Computed values

1. reaction Al(Me-amd)* → Al* + Me-amd* on Ru(10-11), Me-amd: N,N'-dimethylacetamidinate: harmonic transition-state theory on RPBE//rev-vdW-DF2 decadic logarithm of the forward rate coefficient in s⁻¹ at 200 °C 8.0, decadic logarithm of the forward rate coefficient in s⁻¹ at 300 °C 9.1, decadic logarithm of the forward rate coefficient in s⁻¹ at 400 °C 9.8, log10 of the reverse rate coefficient in s⁻¹ per surface site at 300 °C, for unit coverages of the reacting species 7.4
2. surface reaction HCOOH* + O* ⟶ HCOO* + OH* on the Mo(321) slab: harmonic transition-state theory on rev-vdW-DF2 (remark: this method missed its lab check on barriers) log10 k_fwd (s⁻¹ per site, unit coverages) at 200 °C 11.6, log10 k_fwd (s⁻¹ per site, unit coverages) at 300 °C 11.7, log10 k_fwd (s⁻¹ per site, unit coverages) at 400 °C 11.7, log10 of the reverse rate coefficient in s⁻¹ per surface site at 300 °C, for unit coverages of the reacting species 5.7
3. surface reaction RhCl2_ads → RhCl_ads + Cl_ads on Rh(211) with 5.6 × 10¹⁴ cm⁻² of preadsorbed CO, 1.07 nm² cell: harmonic transition-state theory on optB88-vdW//rev-vdW-DF2 (remark: the same calculation in rev-vdW-DF2 missed its lab check on clean surfaces' barriers) decadic logarithm of the forward rate coefficient in s⁻¹ at 200 °C 7.9, decadic logarithm of the forward rate coefficient in s⁻¹ at 300 °C 8.7, decadic logarithm of the forward rate coefficient in s⁻¹ at 400 °C 9.3, log10 of the reverse rate coefficient in s⁻¹ per surface site at 300 °C, for unit coverages of the reacting species 9.7